Simulation summary

[MACE-MPA-0 (machine-learned potential)] HfNi2Si2 in I4/mmm, -1% uniaxial strain along [001]: atomic volume = 13.6 Å^3/atom
[SevenNet-l3i5 (machine-learned potential)] LiBaAs in P-6m2, #187 (remark: without LO-TO splitting): highest-frequency Γ mode without LO–TO splitting = 318 cm^-1
[r²SCAN] Hf3C2 in P63/mmc, #194: heat of formation = -0.90 eV per atom
[PET-OMat-S (machine-learned potential)] In2AlN2Sb in Pm, #6: atomic volume = 19.8 Å^3/atom
[GGA-PBEsol] AlAsO4 in I-4, #82, under biaxial strain of -1.6% in the (001) plane: calculated direct band gap = 4.403 eV
[PBE+D3] AlBAs2 in P-6m2, #187: atomic volume = 26.2 Å^3/atom
[GGA-PBEsol] Ba2AlNbO6 in Fm-3m, #225: bulk elastic modulus = 174 GPa
[GGA-PBE] In3GaP3Sb in Pm, #6 (remark: doubtful: it includes the strain energy of another functional's geometry): heat of formation = -0.18 eV per atom
[GGA-PBEsol] InGa5P6 in Cm: atomic volume = 20.9 Å^3/atom
[PBE+D3] alpha-NaS: calculated bandgap = 0.81 eV
[GGA-PBEsol] GeSe, isolated sheet (remark: doubtful): effective mass of electrons = 0.19 mₑ
[PET-OMat-S (machine-learned potential)] Ti4Pt3RuSi8 in Pm, #6: frequency of the lowest Γ-point optical mode (negative values denote imaginary frequencies) = 59.95 cm^-1